[r²SCAN] VCuSi2 (P4/nmm): R(450 nm) = 51 %, R(550 nm) = 53 %, R(633 nm) = 55 %, R(650 nm) = 55 %
[r²SCAN] tetragonal NiZn₄ (I4/m, tetragonal): R(450 nm) = 62 %, R(550 nm) = 64 %, R(633 nm) = 64 %, R(650 nm) = 64 %
[r²SCAN] tetragonal Ba₄Ag₂O (I4/mmm, tetragonal): R(450 nm) = 36 %, R(550 nm) = 26 %, R(633 nm) = 47 %, R(650 nm) = 48 %
[r²SCAN+rVV10] 1T-CoTe₂: R(450 nm) = 51 %, R(550 nm) = 55 %, R(633 nm) = 53 %, R(650 nm) = 52 %
[r²SCAN] orthorhombic YMg₅Ag₂ (Immm, orthorhombic): R(450 nm) = 67 %, R(550 nm) = 69 %, R(633 nm) = 69 %, R(650 nm) = 69 %
[r²SCAN] tetragonal Cr₂AlB₂ (P4/mbm, tetragonal): R(450 nm) = 50 %, R(550 nm) = 60 %, R(633 nm) = 58 %, R(650 nm) = 57 %
[r²SCAN] monoclinic Ti₄Rh₃Pd₂ (C2/m, monoclinic): R(450 nm) = 54 %, R(550 nm) = 53 %, R(633 nm) = 52 %, R(650 nm) = 52 %
[r²SCAN] tetragonal Ag₃Au₁₂Zn (P4/mmm, tetragonal): R(450 nm) = 41 %, R(550 nm) = 76 %, R(633 nm) = 90 %, R(650 nm) = 91 %
[r²SCAN] Ca2NiIr3Ga4 (P-4m2): R(450 nm) = 56 %, R(550 nm) = 61 %, R(633 nm) = 64 %, R(650 nm) = 64 %
[r²SCAN] orthorhombic Ho₃Ru₂Ge₃ (Cmcm, orthorhombic): R(450 nm) = 43 %, R(550 nm) = 44 %, R(633 nm) = 45 %, R(650 nm) = 45 %
[r²SCAN] monoclinic Sr₃Pt₄In₂ (C2/m, monoclinic): R(450 nm) = 42 %, R(550 nm) = 50 %, R(633 nm) = 53 %, R(650 nm) = 54 %
[r²SCAN] monoclinic Na₂Cu₂S₃ (C2/m, monoclinic): R(450 nm) = 13 %, R(550 nm) = 15 %, R(633 nm) = 17 %, R(650 nm) = 16 %
[r²SCAN] hexagonal YPdCu₄ (P6̄m2, hexagonal): R(450 nm) = 52 %, R(550 nm) = 55 %, R(633 nm) = 61 %, R(650 nm) = 62 %
[r²SCAN+rVV10] trigonal BiAuTe (P3m1, trigonal): R(450 nm) = 80 %, R(550 nm) = 81 %, R(633 nm) = 82 %, R(650 nm) = 82 %
[r²SCAN] Sc4NiGa (P21/m): R(450 nm) = 45 %, R(550 nm) = 47 %, R(633 nm) = 52 %, R(650 nm) = 52 %
[r²SCAN] monoclinic La₃Rh₇Sb₄ (C2/m, monoclinic): R(450 nm) = 45 %, R(550 nm) = 50 %, R(633 nm) = 52 %, R(650 nm) = 52 %